Computed values

bixbyite indium sesquioxide, oxygen interstitial (O_i), charge -1, spin 1/2, about C1 symmetry, nucleus: In with 6 O at 2.14 to 2.23 Å, 3.64 Å from the atom with the most spin
functional: HSE06
remark: this charge is never the stable one; the isotropic part lacks core polarization
isotropic ¹¹⁵In hyperfine coupling a: -55.7 MHz
axial ¹¹⁵In hyperfine coupling b (A∥ = a + 2b): 0.96 MHz

clean (110)-oriented RuAl surface, F atom (in CF; bonded to C) of reacted CF2 (split into CF (on Ru) and F (on Al)), at a coverage of 1.00/nm²
functional: r²SCAN+rVV10
remark: other products may be lower
bond length F-C: 1.33 Å
height above the adsorbate-free surface's top heavy atom: 2.6 Å

Ru(CH2CHCHCH2)(CO)3/Ru(0001) adsorption system
functional: r²SCAN+rVV10//rev-vdW-DF2
remark: the same calculation in rev-vdW-DF2 missed its lab check on binding energies
harmonic free energy of adsorption at 10 Pa (200 °C): -3.46 eV
harmonic free energy of adsorption at 10 Pa (300 °C): -3.14 eV
harmonic free energy of adsorption at 10 Pa (400 °C): -2.83 eV

(111) face of germanium with one hydrogen atom chemisorbed on each outermost atom, band of the symmetric Hf-Cl stretch of Cl bonded to Hf (one mode per cell) at the reacting site after the step Ge-H* + HfCl4 → Ge-HfCl3* + HCl, computational cell 1.2 nm² in area
functional: rev-vdW-DF2
remark: the product may have lower forms
mean length of the stretching bonds: 2.308 Å

C2H4 on partially silylated alpha-cristobalite SiO2(101) with 2.4 OSiMe3 and 2.4 OH per nm², undissociated, 0.61 molecules/nm²
functional: HSE06-D3//r²SCAN+rVV10
remark: not checked against measurements; one of several forms of this termination
adsorption energy (negative if bound): -0.35 eV

amorphous oxide of In and Zn in the atomic ratio 1:1, Zn atom (neighbours O at 1.91, 1.94, 2.03 and 2.03 Å; nearest metal Zn at 2.94 Å; 4.0 Å from the defect) at an O vacancy (charge +2; the missing O was bonded to 4 In; nearest metals In at 2.1 Å, In at 2.3 Å, In at 2.6 Å, In at 2.7 Å and Zn at 3.0 Å)
functional: LAK on r²SCAN geometries
remark: such values missed their lab check; a learned potential made the glass; includes a lasting rearrangement of the glass
quadrupole coupling C_Q of ⁶⁷Zn: 35.4 MHz
field-gradient asymmetry η: 0.21

hydroxylated monoclinic ZrO2 (-111) surface with a bridging OH density of 4.5 nm⁻², reaction O-[C5H13O2Si]* + Hf(NMe2)4 → O-Hf(NMe2)3* + [C5H13O2Si]NMe2* (Hf(NMe2)4 = tetrakis(dimethylamido)hafnium) at a full inhibitor layer of trimethoxy(propyl)silane (bound by Si(nPr)(OMe)3 + H* → SiC5H13O2* + CH4O; 2.3 per nm²), less one molecule per cell,, surface cell area 1.33 nm², p = 10 Pa
functional: transition-state theory on optB88-vdW//r²SCAN+rVV10
remark: not checked against measurements; from a constrained structure, not a true saddle; the product can fall back, so it assumes a further step that takes 1 s; the true top may be higher; with estimated vibrations
log10 of the net rate per site in s⁻¹, ignoring competing reactions (150 °C): -22.9
log10 of the net rate per site in s⁻¹, ignoring competing reactions (250 °C): -19.4
log10 of the net rate per site in s⁻¹, ignoring competing reactions (350 °C): -19.7

Σ13(510) symmetric tilt boundary about [001] in face-centered cubic rhodium
functional: r2SCAN
shortest Rh-Rh distance: 2.28 Å

gas-phase dissociative electron attachment e⁻ + 1-C4H8 → CH3CH2CHCH⁻ + H, parent molecule: 1-butene
functional: r²SCAN-D4//ωB97X-D3(BJ)
remark: not checked against measurements
thermochemical threshold energy at 0 K: 3.95 eV

P21/c ZrO2 with 3.12% of the cations replaced by Te, cell and ions relaxed to zero stress, single Zr31TeO64 SQS cell
functional: r2SCAN
remark: not checked against measurements
calculated band gap (counting any defect levels): 3.46 eV

amorphous-phase InGaZnO4, O atom (bonded to 1 In, 2 Ga and 1 Zn; 2.75 Å from the defect) at interstitial H (charge -1; as H on metal; nearest metals Ga at 1.7 Å, Zn at 1.7 Å, Ga at 3.0 Å, In at 3.3 Å and Ga at 3.4 Å)
functional: r2SCAN
remark: such values missed their lab check; a learned potential made the glass; the structure isn't a minimum in HSE06; usually not the lowest form at this charge
quadrupole coupling C_Q of ¹⁷O: -3.08 MHz
field-gradient asymmetry η: 0.50

amorphous silicon oxyfluoride (SiOF) whose F atomic fraction is 7% (represented by Si36F8O68), reaction Si-F + H2 → Si-H + HF of one molecule with one Si-F bond, single 1.58 Å bond chosen as typical, d(Si–F) = 1.58 Å and d(Si–O) = 1.61, 1.61, 1.61 Å at the attacked Si, leaving F coordinated to 1 Si
functional: PBE0-D3(BJ) on r²SCAN+rVV10 geometries
remark: barely checked against measurements; the glass is a bond-switching model; probably about 0.2 eV too low, to judge by coupled cluster on molecules
transition-state energy (relative to the free gas and the empty glass): 2.58 eV
activation barrier (from the molecule's lowest state beside the bond): 2.71 eV

one Ta atom on unsupported monolayer h-BN with a hole formed by removing one N and its three neighbours, its 6 rim atoms replaced with O
functional: HSE06+rVV10 on r²SCAN+rVV10 geometries
remark: the same calculation in r2SCAN+rVV10 missed its lab check
binding energy (at its deepest site, against the free atom, positive if bound): 0.92 eV
energy relative to the free atom (at the transition state for passing through): -0.30 eV
energy relative to an adatom on the pristine sheet (at its deepest site): -0.24 eV
energy relative to an adatom on the pristine sheet (at the transition state for passing through): 0.38 eV

HZO (HfZrO4) [Pc, no. 7], complex of a hydrogen interstitial defect and a carbon dopant on an oxygen site (H_i–C_O), polar orthorhombic phase, Hf and Zr in alternate (001) planes, charge +1, at a 3-fold site of O, C1 symmetry, local vibrational mode: the 2nd highest of 4, a bend or wag of H across its bond to C
functional: r2SCAN
remark: the structure may be metastable in r2SCAN
share of the mode's kinetic energy (on the defect's H): 0.90
share of the mode's kinetic energy (on the defect's C): 0.05
share of the mode's kinetic energy (on an O 1.55 Å from the defect's C): 0.04

complexation reaction [Co(H2O)6]³⁺ + C3H2O4²⁻ = [Co(C3H2O4)(H2O)4]⁺ + 2 H2O in water, ligand, in any protonation state: malonate
functional: r²SCAN-D4/SMD//B3LYP-D4 with no outer waters
remark: the same calculation in ωB97M-V/SMD missed its lab check; the method's mean absolute error on like measurements is 8.8 log units
log10 of the binding constant at 25 °C: 33.2

Ir at an Ni site in a-Ni50Zr50, mean value over the sites sampled
functional: RPBE on r²SCAN geometries
remark: not checked against measurements; a learned potential made the glass; only 2 sites gave a value
substitution energy (against bulk Ir and bulk Ni): -0.97 eV